| compound | space group | case | theory | remark | result |
|---|---|---|---|---|---|
| zinc-blende ZnS | F-43m | Re on Zn's site, with chemical potentials relative to the elements of 0 eV for Re and 0 eV for Zn | r2SCAN with HSE06 band edges | an unsure finite-size correction; not checked against measurements | charge-state +3 formation energy (EF at the VB maximum) 1.43 eV |
| ZrN (zirconium nitride) | Fm-3m | under a constant hydrostatic tension of 2 GPa, in tension along [100], other stresses relaxed, stress and strain counted from the hydrostatic state | PBEsol | not checked against measurements; in r2SCAN an instability sets in before the peak | theoretical tensile strength, taken at the first true-stress peak 30.0 GPa; engineering strain at the peak of the tensile stress–strain curve 12.5 % |
| 4H-SiC | P63mc | Mg on Si's site next to interstitial F, on the hexagonal site of Si, net spin 0 μB at charge -1 and 1 μB at charge -2, in a metastable form at charge -1 | r²SCAN | one charge is never the lowest (negative U); this method missed its lab check | E(-1/-2) - E_VBM 1.58 eV; E_CBM - E(-1/-2) 1.03 eV |
| Ca-doped InP (F-43m, 6.25% of In sites substituted, 1.2×10²¹ cm⁻³) | - | periodic array of neutral dopants, at the undoped r2SCAN+rVV10 lattice, no spin-orbit coupling | r²SCAN | not checked against measurements | distance of the Fermi level below the top of the valence band when as many holes are added to the undoped host's rigid bands 0.273 eV; rigid-band DOS at EF of the host at the same p-type carrier concentration 7.1e+21 per eV per cm³ |
| titanium-doped ZrO2, monoclinic P21/c polymorph, 12.5% cation-site doping | - | clamped to the polar phase's (001) plane at 0% biaxial strain, in its own lowest orientation, one quasi-random Zr28Ti4O64 cell | HSE06 on r2SCAN+rVV10 geometries | not checked against measurements | energy difference from the polar Pca2_1 film, E − E_film(Pca2_1) -49.1 meV per formula unit |
| orthorhombic antipolar HfO2 (space group No. 61, Pbca) containing lanthanum on 6.25% of its cation sites and charge-balancing oxygen vacancies on 1.56% of its O sites | - | clamped to the polar phase's (001) plane at +1% biaxial strain, in its own lowest orientation, one quasi-random Hf30La2O63 cell | r2SCAN+rVV10 | - | cell volume per cation 33.78 Å³; average in-plane stress (positive = tensile, negative = compressive) 2.7 GPa |
| bare GaAs(110) following bromine adsorption, 8.9 × 10¹⁴ cm⁻² Br added | - | reaction Br(g) → Br(surface), 1.35 nm² cell | RPBE//r2SCAN+rVV10 | r2SCAN+rVV10 missed its lab check on metals; a rebuilt layer, which a real surface needn't reach | mean differential reaction energy over the range from zero to this coverage -2.23 eV |
| a-InGaO (In:Ga = 1:5) | - | O atom (bonded to 3 Ga; 3.18 Å from the defect) at interstitial H (charge -1; as H on metal; nearest metals Ga at 1.5 Å, Ga at 3.0 Å, Ga at 3.0 Å, Ga at 3.2 Å and Ga at 3.3 Å) | HSE06 on r2SCAN geometries | such values missed their lab check; a learned potential made the glass; usually not the lowest form at this charge | ¹⁷O quadrupole coupling constant (C_Q) 4.97 MHz |
| Cl2 on GaN(0001) with the top Ga atoms 75% OH- and 25% H2O-covered | - | coverage 0.95 per nm², intact | r2SCAN+rVV10 | not checked against measurements; the slab has an unscreened polarization field; the surface is metastable, as it has a lower form | adsorption energy, defined as E(adsorbate/surface) − E(surface) − E(free adsorbate) -0.43 eV |
| Co | P63/mmc | P trapped at a vacancy, ferromagnetic, vacancies in equilibrium, under 1 bar of P2, if no compound forms | PBEsol on rescaled RPBE geometries | not checked against measurements; beyond the dilute limit, so only a formal value | log₁₀ ceq (dissolved P atoms per host atom, T = 100 °C) 25.7; log₁₀ ceq (dissolved P atoms per host atom, T = 400 °C) 12.5; log₁₀ ceq (dissolved P atoms per host atom, T = 800 °C) 6.5 |
| baddeleyite (zirconia) | - | carbon atom occupying an oxygen lattice site, on the O site with 3 Zr neighbours at a mean 2.09 Å, net spin 0 μB at charge +4 and 1 μB at charge +3 | HSE06 | it has rearranged away from the named sites; such values missed their lab check | Franck–Condon relaxation energy in charge state +4 after a vertical transition from charge state +3 1.27 eV; Huang–Rhys factor on the q = +4 potential energy surface, starting from the q = +3 structure 28; ħω_eff, charge state q = +4, along the +4/+3 configuration coordinate 40 meV; Franck–Condon relaxation energy in charge state +3 after a vertical transition from charge state +4 1.22 eV; Huang–Rhys factor on the q = +3 potential energy surface, starting from the q = +4 structure 27; ħω_eff, charge state q = +3, along the +4/+3 configuration coordinate 39 meV |
| an adatom of Cl on the Se face on free-standing monolayer WSSe (Janus 2H) | - | - | dielectric-dependent range-separated hybrid r2SCAN | depends on the cell's size; a charge is only barely stable; such values missed their lab check | E(+1/0) - E_VBM 0.02 eV; E_CBM - E(+1/0) 2.74 eV; absolute (+1/0) transition level (vacuum level = 0) -6.09 eV |
| low quartz (silica) | - | complex of fluorine at an interstitial site and a zirconium atom occupying a silicon lattice site, charge 0, spin 1/2, about C1 symmetry, nucleus: Si with 4 O at 1.60 to 1.62 Å, 4.58 Å from the atom with the most spin | HSE06 | - | atomic spin population (Voronoi partitioning) 0.000 electrons |
| scission of surface-bound SiI2N(CH3)2 into surface-bound N(CH3)2 and SiI2 on the Si/Ti termination of Ti5Si3(0001) | - | - | RPBE//rev-vdW-DF2 | not checked against measurements; the program warned about an electronic state | ΔE_rxn (species adsorbed separately) -0.06 eV |
| stepped Au(100) surface with a single Sb adatom at a close-packed step | - | - | transition-state theory on PBEsol with r2SCAN+rVV10's prefactor | the same calculation in r2SCAN+rVV10 missed its lab check on barriers; the prefactor is assumed, and may be tenfold off | rate constant k(25 °C) per path for descent of the step by the exchange mechanism 7.8e-05 s⁻¹; rate constant k(100 °C) per path for descent of the step by the exchange mechanism 0.16 s⁻¹; rate constant k(250 °C) per path for descent of the step by the exchange mechanism 930 s⁻¹; rate constant k(400 °C) per path for descent of the step by the exchange mechanism 110000 s⁻¹ |
| the aqueous conversion of [Co(C3H2O4)(OH)(H2O)3] (octahedral, singlet, ligand bound by 2 carboxyl O) to [Co(C3H2O4)(OH)(H2O)3] (octahedral, quintet, ligand bound by 2 carboxyl O) | - | ligand, in any protonation state: malonate | LC-ωPBE-D3(BJ)/SMD//B3LYP-D4 with no outer waters | not checked against measurements | standard Gibbs free energy change at 25 °C 20.3 kJ/mol |
| TS2 (Si(OH)F2-OSiH3 + HF, Si–O cleavage, SiO2 cluster model, aq.) | - | 6 further explicit waters, etchant at 1 mol/L, associative path; at this point: H transfer | B3LYP-D4/C-PCM | - | r(Si–O_leaving) 1.845 Å; magnitude of the imaginary wavenumber 218 cm-1 |
| Be-doped AlAs (F-43m, 6.25% of Al sites substituted, 1.4×10²¹ cm⁻³) | - | periodic array of neutral dopants, at the undoped r2SCAN lattice, no spin-orbit coupling | r²SCAN | not checked against measurements | E_VBM − EF of the pure host at equal hole concentration with a homogeneous compensating background charge 0.227 eV |
| O-site C with added H close to the a-HfO2/a-In3GaZn2O8 interface | - | 2.5 Å into the amorphous In3GaZn2O8 from interface 1 | HSE06 | one site in one model; includes a wider rearrangement of the stack; its depth differs with its charge; the passivant doesn't stay bonded at the defect; not checked against measurements | passivation energy with respect to molecular H2 for EF at midgap of amorphous In3GaZn2O8 (exothermic < 0) -0.53 eV |
| wurtzite ZnO | P63mc | Ag on Zn's site next to Al on Zn's site, charge +1, spin 1/2, about C1 symmetry, nucleus: Ag with 4 O at 2.10 to 2.40 Å, part of the defect and with the most spin | PBEsol on HSE06 geometries | - | atomic spin population (Voronoi partitioning) 0.311 electrons |
| vacancy-compensated Y-doped Pca2₁ Hf0.25Zr0.75O2, Y on 12.5% of cation sites and vacancies on 3.12% of O sites | - | stress-free, one quasi-random Zr21Hf7Y4O62 cell, lowest unconstrained path found for polarization reversal in 32 formula units | HSE06 on r2SCAN+rVV10 geometries | a more distorted form of the stress-free polar phase is lower | computed bandgap energy (at the transition state) 5.40 eV |
| isolated Cl atom on free-standing graphene containing a 21.8° tilt GB composed of five- and seven-membered rings | - | - | rev-vdW-DF2 on r2SCAN+rVV10 geometries | r2SCAN+rVV10 missed the one such barrier measured; bonds of the sheet break open; partly strain, at r2SCAN+rVV10's lattice constant | transition-state energy for permeation relative to the free atom 7.07 eV; transition-state energy for passing through the sheet, relative to ½ Cl2 8.49 eV; saddle-point energy for passage through the sheet, relative to the pristine-sheet adatom 8.14 eV |
| a-GaZnO (Ga:Zn = 1:5) | - | Zn atom (bonded to 4 O; 3.60 Å from the defect) at an O vacancy (charge 0; the missing O was bonded to 4 Zn; nearest metals Zn at 1.3 Å, Zn at 1.7 Å, Zn at 1.8 Å, Zn at 2.9 Å and Zn at 3.5 Å) | r²SCAN | such values missed their lab check; a learned potential made the glass | ⁶⁷Zn NQCC (C_Q) 14.6 MHz; EFG asymmetry parameter η 0.49 |
| wurtzite AlN | P63mc | B on Al's site next to B on Al's site, charge +1, spin 1/2, about C1 symmetry, nucleus: B with 4 N at 1.60 to 1.66 Å, part of the defect, 1.6 Å from the atom with the most spin | HSE06 | in a test radical the isotropic part was over 25% off the all-electron value | ¹¹B isotropic HFCC -22.9 MHz; axial part b of the boron-11 hyperfine tensor (where A∥ = a + 2b) 2.62 MHz |